{"compound": "V2AgO6", "space_group": "P-1", "method": "SevenNet-0 (machine-learned potential)", "cell volume per atom [Å3/atom]": 15}
{"compound": "Si3CO8", "space_group": "C2", "method": "r2SCAN", "cell volume per atom [Å3/atom]": 14}
{"compound": "Fe₃Pt₆Mn₂Ni", "space_group": "C2/m, monoclinic", "method": "MACE-MPA-0 (machine-learned potential)", "remark": "not the ground state", "cell volume per atom [Å3/atom]": 14}
{"compound": "V₂GaC", "space_group": "R3m, rhombohedral", "method": "PBEsol", "cell volume per atom [Å3/atom]": 12}
{"compound": "In3Ga4AlAs8", "space_group": "Pm", "method": "PBEsol", "cell volume per atom [Å3/atom]": 25}
{"compound": "PtCuAg₄", "space_group": "C2/m, monoclinic", "method": "EAM (force field)", "cell volume per atom [Å3/atom]": 16}
{"compound": "YGaSe₂", "space_group": "R3̄m, rhombohedral", "method": "r2SCAN", "cell volume per atom [Å3/atom]": 27}
{"compound": "Cd₃Zn₃Te₂S₂Se₂", "space_group": "Cm, monoclinic", "method": "r2SCAN+rVV10", "cell volume per atom [Å3/atom]": 26}
{"compound": "Mn3CoSe4", "space_group": "P-43m", "method": "PBEsol", "remark": "not the ground state; doubtful", "cell volume per atom [Å3/atom]": 23}
{"compound": "CsRbC2O2", "space_group": "Cmcm", "method": "PBEsol", "cell volume per atom [Å3/atom]": 20}
{"compound": "RhCu8", "space_group": "I4/mmm", "method": "PBEsol", "cell volume per atom [Å3/atom]": 12}
{"compound": "La₂YLuO₄Te₂", "space_group": "Amm2, orthorhombic", "method": "SevenNet-l3i5 (machine-learned potential)", "cell volume per atom [Å3/atom]": 21}
{"compound": "Sc₂Y₂As₂BiSb", "space_group": "Pm, monoclinic", "method": "r2SCAN", "cell volume per atom [Å3/atom]": 25}
{"compound": "Ag₄CuAuN₂Te₈", "space_group": "P4̄, tetragonal", "method": "HSE06", "cell volume per atom [Å3/atom]": 26}
{"compound": "RbAuO", "space_group": "I4/mmm", "method": "HSE06", "cell volume per atom [Å3/atom]": 25}
{"compound": "Pb₅HgTe₆", "space_group": "C2/m, monoclinic", "method": "PET-MAD-S 1.6 (machine-learned potential)", "cell volume per atom [Å3/atom]": 34}
{"compound": "Cd₃HgS₂Se₂", "space_group": "R3m, rhombohedral", "method": "HSE06", "cell volume per atom [Å3/atom]": 27}
{"compound": "PtCoNi₆", "space_group": "Pmm2, orthorhombic", "method": "PBEsol", "cell volume per atom [Å3/atom]": 11}
{"compound": "Ti₂CrIr", "space_group": "P4/mmm, tetragonal", "method": "PBEsol", "cell volume per atom [Å3/atom]": 14}
{"compound": "Ba₂Sr₂SeTe₃", "space_group": "Cmmm, orthorhombic", "method": "HSE06", "cell volume per atom [Å3/atom]": 39}
{"compound": "CoNi", "space_group": "P6̄m2, hexagonal", "method": "BEEF-vdW", "cell volume per atom [Å3/atom]": 11}
{"compound": "Mg₅In₆Al", "space_group": "Immm, orthorhombic", "method": "r2SCAN+rVV10", "cell volume per atom [Å3/atom]": 22}
{"compound": "CsBiSTe", "space_group": "R3m, rhombohedral", "method": "r2SCAN+D4", "cell volume per atom [Å3/atom]": 35}
{"compound": "V₆Hg₂N", "space_group": "P4/mmm, tetragonal", "method": "PBEsol", "cell volume per atom [Å3/atom]": 13}